| Crystal | Space group | Case | Method | Remark | Result |
|---|---|---|---|---|---|
| BaPdSiGe2(1 0 0) | I4mm, No. 107 | 6.8 Å thick film | DFT (PBEsol) | doubtful | average DOS within approximately ±0.2 eV of the Fermi level 0.492 states/eV per atom |
| HfNiAuAl(10-10) | P-3m1, No. 164 | 3.7 Å thick film | WC | - | average DOS within approximately ±0.2 eV of the Fermi level 0.805 states/eV per atom |
| Na2LiRhH6 | P-3m1 | - | r2SCAN meta-GGA | - | lattice parameter a 5.186 Å; lattice constant c 4.956 Å |
| Ti2Fe | I4/mmm, No. 139 | - | rMS-RPBEl | - | average DOS within approximately ±0.2 eV of the Fermi level 1.097 states/eV per atom; mean magnitude of the group velocity on the Fermi surface 2.567 10⁵ m/s |
| Mn2Cr3GaS8 | R-3m, No. 166 | neutral antisite chromium on the manganese sublattice, 28-atom host supercell | TM | - | total magnetic moment per cell 1.001 μ_B; largest local spin magnetic moment μ_spin 4.049 μ_B |
| In4GeS3 | Pmmn | (001) surface, 8.5 Å film | DFT (PBEsol) | - | γ_surf 0.34 J/m^2 |
| Sc4SnSbTe2 | P2/m, No. 10 | - | PET-OMAD-S (machine-learned potential) | - | ΔH_f -1.05 eV/atom |
| Sr3NbTi2O9 | P-3m1, No. 164 | nitrogen on the oxygen site (next to 2 Ti), sublattice concentration 1/27 | HSE06 hybrid DFT | - | substitution energy E_sub 2.96 eV |
| MgGa2Al2(1 0 0) | I4/mmm, No. 139 | 6.2 Å thick film | DFT (PBEsol) | doubtful | electron work function 4.41 eV |
| Zn2PAt(1 1 0) | I-42d, No. 122 | 4.2 Å thick film | r2SCAN meta-GGA | - | ionisation energy 5.88 eV |
| BeCdSe2 | Pmn21 | (100) surface, 5.8 Å film | WC | - | EA 3.70 eV |
| Ta4Ru5Zn(1 1 0) | P4/mmm, No. 123 | 6.7 Å thick film | HSE06 hybrid DFT | doubtful | average DOS within approximately ±0.2 eV of the Fermi level 0.541 states/eV per atom |
| YCu2Al2 | Fmmm, No. 69 | - | r2SCAN meta-GGA | - | average DOS within approximately ±0.4 eV of the Fermi level 0.459 states/eV per atom |
| Hf2CoGe2 | P4/mbm, No. 127 | - | MACE-MPA-0 (machine-learned potential) | - | bulk elastic modulus 148 GPa |
| Sb6Se4Te5 | C2/m, No. 12 | atomically thin sheet, 2-layer | HSE06+D3(BJ) | - | computed E_g 0.44 eV |
| Zr3TiS8 | - | neutral S vacancy (next to 1 Ti and 2 Zr) in a sheet, 36-atom cell | HISS | doubtful | ionisation energy 7.17 eV |